According to ωB97X-D3(BJ), TiF$_{4}$ + SiH$_{2}$ → Ti(SiH$_{2}$F)F$_{3}$ (insertion, gas phase) has a Ti···F separation in the product after cleavage of this bond of 3.43 Å, a Mayer's bond order for the ruptured titanium-fluorine bond in the reaction product of 0.03, a product Ti-Si bond length (bond formed by the reaction) of 2.55 Å, a Mayer's bond order for the new titanium-silicon bond in the reaction product of 0.94, a product Si-F bond length (bond formed by the reaction) of 1.61 Å and a Mayer's bond order for the new silicon-fluorine bond in the reaction product of 1.07.